First-principles data

## Mo1 Se8 W3 [Pmm2], Bi_Se (site 3 of 4), 1-in-16 replacement
DFT-PBEsol results
remark: doubtful
net magnetic moment of the simulation cell (spin only): 0.000 μB
max. atomic spin moment ms: 0.000 μB

## S3 Se1 V1 W1 [P3m1], Cl_Se, doped with 11.1% chlorine
HSE03 results
net magnetic moment of the simulation cell (spin only): 7.949 μB
max. atomic spin moment ms: 1.021 μB

## Al3PAs2 [Imm2], neutral As vacancy, 30-atom cell
DFT-PBEsol results
remark: doubtful
net magnetic moment of the simulation cell (spin only): 0.998 μB

## perovskite KMgF3, Cu_Mg, 1-in-8 replacement
DFT-r2SCAN results
net magnetic moment of the simulation cell (spin only): 1 μB
max. atomic spin moment ms: 0.797 μB

## Hf1 O8 Ti1 Zr2 [I-4], v_Zr[0] (4-fold site), supercell size: 24 atoms
BLYP results
net magnetic moment of the simulation cell (spin only): 4 μB
max. atomic spin moment ms: 0.579 μB

## Sc4In3N7 [C2/m], neutral In vacancy (site 2 of 2), 42-atom cell
DFT-PBE results
remark: doubtful: the moment doesn't fit the electron count, so bands are partly filled on this k-mesh
net magnetic moment of the simulation cell (spin only): 2.289 μB
max. atomic spin moment ms: 0.249 μB

## As1 Be1 Na1 [P63/mmc], Fe_Be, 1-in-8 replacement
DFT-PBEsol results
net magnetic moment of the simulation cell (spin only): 3.96 μB
max. atomic spin moment ms: 2.901 μB

## Sb2 Sn1 Te4, Fe_Sn in a sheet, 1-in-4 replacement
DFT-PBEsol results
net magnetic moment of the simulation cell (spin only): 4 μB
max. atomic spin moment ms: 3.059 μB

## In3Ga2As3Sb2 [Cm], neutral In vacancy (next to 1 As and 3 Sb), 30-atom cell
DFT-PBEsol results
remark: doubtful
net magnetic moment of the simulation cell (spin only): 0.332 μB
max. atomic spin moment ms: 0.036 μB

## F6 Ir1 Rb2 [P-3m1], F_i[0], supercell size: 27 atoms
DFT-r2SCAN results
net magnetic moment of the simulation cell (spin only): 2 μB
max. atomic spin moment ms: 0.528 μB

## wurtzite ZnS [P63mc], neutral Zn vacancy, 36-atom cell
DFT-PBEsol results
remark: doubtful
net magnetic moment of the simulation cell (spin only): 0.134 μB
max. atomic spin moment ms: 0.018 μB

## Cd1 Mg1 O6 Sn2 [R3], v_Sn[0] (site 2 of 2), supercell size: 40 atoms
PBE+D3 results
net magnetic moment of the simulation cell (spin only): 4 μB
max. atomic spin moment ms: 0.562 μB

## gamma-Ge3N4, C_N, doped with 12.5% carbon
PBEsol+D3(BJ) results
remark: doubtful: the moment doesn't fit the electron count, so bands are partly filled on this k-mesh
net magnetic moment of the simulation cell (spin only): 0.764 μB
max. atomic spin moment ms: 0.138 μB

## Al1 Ga1 N1 P1 [P3m1], N_i[0], supercell size: 36 atoms
DFT-PBEsol results
net magnetic moment of the simulation cell (spin only): 0.992 μB
max. atomic spin moment ms: 0.262 μB

## In1 N5 Sc2 Y2 [I4/mmm], C_N (next to 1 In, 4 Sc and 1 Y), doped with 4% carbon
DFT-PBE results
remark: doubtful: the moment doesn't fit the electron count, so bands are partly filled on this k-mesh
net magnetic moment of the simulation cell (spin only): 0.556 μB
max. atomic spin moment ms: 0.188 μB

## O9 Sc4 Y2 [R3], v_Y[0] (7-fold site), supercell size: 60 atoms
r²SCAN+D3(BJ) results
net magnetic moment of the simulation cell (spin only): 3 μB
max. atomic spin moment ms: 0.653 μB

## luzonite-type Ga3InP4, Co_Ga, 1-in-12 replacement
DFT-PBEsol results
net magnetic moment of the simulation cell (spin only): 2 μB
max. atomic spin moment ms: 1.232 μB

## GeSi2N4 [Pm], neutral N vacancy (site 8 of 8), 28-atom cell
DFT (LDA) results
remark: doubtful
net magnetic moment of the simulation cell (spin only): 0.305 μB
max. atomic spin moment ms: 0.065 μB

## w-InN, N_i[0], supercell size: 36 atoms
DFT-PBEsol results
remark: doubtful: the moment doesn't fit the electron count, so bands are partly filled on this k-mesh
net magnetic moment of the simulation cell (spin only): 1.519 μB
max. atomic spin moment ms: 0.434 μB

## Pt [Fm-3m], Ni_Pt, doped with 12.5% nickel
WC results
remark: doubtful
net magnetic moment of the simulation cell (spin only): 1.772 μB

## O5 Ta2 [Pbam], Zr_Ta, 1-in-8 replacement
DFT-PBEsol results
net magnetic moment of the simulation cell (spin only): 1.005 μB
max. atomic spin moment ms: 0.106 μB

## ferroelectric SnPS3, S_P[0] (site 2 of 2), supercell size: 40 atoms
DFT-PBE results
net magnetic moment of the simulation cell (spin only): 1 μB
max. atomic spin moment ms: 0.350 μB

## Al3 As4 B1 [R3m], v_Al[0] (site 3 of 3), supercell size: 32 atoms
DFT-PBE results
remark: doubtful
net magnetic moment of the simulation cell (spin only): 0.201 μB
max. atomic spin moment ms: 0.028 μB

## Al1 Ni2 O4 [I41/amd], Fe_Ni, 1-in-8 replacement
DFT-HSE06 results
remark: not the ground state
net magnetic moment of the simulation cell (spin only): 3.968 μB
max. atomic spin moment ms: 4.054 μB

## CrSiTe3, Fe substituting for Cr in a sheet, 1 in 6
DFT-PBEsol results
net magnetic moment of the simulation cell (spin only): 16 μB
max. atomic spin moment ms: 2.988 μB

## α-MnTe, N_i[0], supercell size: 36 atoms
HSEsol results
net magnetic moment of the simulation cell (spin only): 0.346 μB
max. atomic spin moment ms: 4.452 μB

## Hf3 N8 Sn3 [R-3m], v_N[0] (next to 2 Hf and 2 Sn), supercell size: 28 atoms
DFT-PBEsol results
remark: doubtful
net magnetic moment of the simulation cell (spin only): 0.170 μB
max. atomic spin moment ms: 0.020 μB

## Y2ScAlN4 [P2/m], neutral Y vacancy (site 1 of 2), 32-atom cell
DFT-PBE results
remark: doubtful: the moment doesn't fit the electron count, so bands are partly filled on this k-mesh
net magnetic moment of the simulation cell (spin only): 0.633 μB
max. atomic spin moment ms: 0.095 μB

## Al4 N5 Y1 [R-3m], C_N (site 1 of 3), doped with 20% carbon
DFT-PBE results
remark: doubtful
net magnetic moment of the simulation cell (spin only): 0.210 μB
max. atomic spin moment ms: 0.183 μB

## zinc-blende InAs [F-43m], neutral In vacancy, 32-atom cell
HSE06+D3(BJ) results
remark: doubtful
net magnetic moment of the simulation cell (spin only): 3 μB

## Ge5 N8 Si1 [F-43m], Al_Ge (4-fold site), 1-in-10 replacement
DFT-PBEsol results
remark: doubtful: the moment doesn't fit the electron count, so bands are partly filled on this k-mesh
net magnetic moment of the simulation cell (spin only): 0.753 μB
max. atomic spin moment ms: 0.066 μB

## Mg2STe [Cm], Cl substituting for Te, under +2.4% of biaxial strain in the (11-20) plane (on the ordered crystal's own axes), 1 in 8
DFT-PBE results
remark: doubtful: the moment doesn't fit the electron count, so bands are partly filled on this k-mesh
net magnetic moment of the simulation cell (spin only): 0.722 μB
max. atomic spin moment ms: 0.028 μB